Computed values

According to r2SCAN, Zr2Al (I4/mcm) has a modulus of elasticity in shear of 49 GPa and a Young's modulus (Y) of 127 GPa. At the r2SCAN level, SrMgAg2 (P63/mmc) shows a net spin moment of 0.00 μ_B/atom. According to r2SCAN+rVV10 with HSE06 band edges, LiCoO2(10-14) grown on CaTe(100) has a valence band offset Ev(LiCoO2) − Ev(CaTe) of -1.86 eV and a conduction band offset Ec(LiCoO2) − Ec(CaTe) of 0.365 eV. According to r2SCAN, CuNbTe2 (P63mc) has a net spin moment of 0.00 μ_B/atom. At the r2SCAN+rVV10 with HSE06 band edges level, I4/mcm CoSn2(101) on P63mc AlN(10-10), fit 3 (remark: this method failed a lab check: a barrier's change between two metals on one substrate) shows a Schottky barrier height for electrons of 3.12 eV and a Schottky barrier height for holes of 2.53 eV. According to r2SCAN+rVV10, Mn3Ga(100) on top of MnGa(110) has a W_sep of 3.29 J m⁻², a shortest film–substrate distance of 2.63 Å and a Φ(Mn3Ga) − Φ(MnGa) of -0.0733 eV. At the r2SCAN+rVV10 with HSE06 band edges level, MnPt(110) on a PtS(100) substrate (remark: this method failed a lab check: a barrier's change between two metals on one substrate) shows a Schottky barrier height for electrons of 0.858 eV and a Schottky barrier height for holes of 0.708 eV. According to r2SCAN, SiO2/HfO2 (amorphous, dipole layer: Pm oxide) (remark: a learned potential made the glass) has a threshold voltage shift of -0.532 V, a Δt (thickness added to the stack) of 2.66 Å and a formation energy E_f per cation (crystalline oxide reference) of -0.294 eV. According to r2SCAN+rVV10, Fm-3m PaN(111) on R-3m NaRhO2(0001) has a shortest film–substrate distance of 2.46 Å and an interface dipole barrier of 2.26 eV. At the r2SCAN+rVV10 level, Pt3Sn(111) on N-ended MoN(11−20) (δ-MoN structure) shows a W_sep of 1.39 J m⁻², an adhesion work (no more than twice the surface energy of the metal) of 1.39 J m⁻², an equilibrium wetting angle θeq of 101 degrees and an interfacial distance of 1.85 Å. According to HSE06+SOC, GaAs0.6875Sb0.3125/AlAs0.9375Sb0.0625 on GaAs(001) has a conduction band offset Ec(AlAs0.9375Sb0.0625) − Ec(GaAs0.6875Sb0.3125) of -0.0291 eV, a valence band offset Ev(GaAs0.6875Sb0.3125) − Ev(AlAs0.9375Sb0.0625) of 0.899 eV, a calculated bandgap of GaAs0.6875Sb0.3125 of 0.909 eV and a calculated bandgap of AlAs0.9375Sb0.0625 of 1.78 eV. According to r2SCAN+rVV10, C2/m AlWO4(20-1) on Pm-3m BaSnO3(110) has a W_sep of 0.752 J m⁻², a shortest film–substrate distance of 1.82 Å and an interface dipole barrier of 1.11 eV. According to r2SCAN+rVV10 with HSE06 band edges, monolayer PdSe2 on NbN(100) (remark: the sheet didn't stay whole; this method failed a lab check: a barrier's change between two contacts, against spectra) has a Schottky barrier height for electrons of 0.766 eV and a Schottky barrier height for holes of 1.48 eV. At the r2SCAN+rVV10 level, TiAl(101) on top of monoclinic HfZrO4(10-2) [ferroelectric hafnia (210)] (remark: this method failed a lab check: work of separation) shows a W_sep of 1.85 J m⁻². According to r2SCAN+rVV10 with HSE06 band edges, Zr3GeO8(001) grown on ZnO(10-10) has a valence band offset Ev(Zr3GeO8) − Ev(ZnO) of -1.08 eV and a conduction band offset Ec(Zr3GeO8) − Ec(ZnO) of 2.11 eV. According to r2SCAN+rVV10, P43212 ZnP2(001) on R-3c IrF3(10-14) has a W_sep of 2.22 J m⁻², a shortest film–substrate distance of 1.91 Å and an interface dipole barrier of -2.44 eV.